{"formula": "AgC2SeSO6F6", "sg": "P1", "xc": "rVV10", "heat of formation [eV atom⁻¹]": -1.11}
{"formula": "ZnAs2", "sg": "I4122", "xc": "r2SCAN+rVV10", "heat of formation [eV atom⁻¹]": -0.13, "lab value": "ZnAs2 (P21/c): formation enthalpy = -0.145 eV/atom (298 K)"}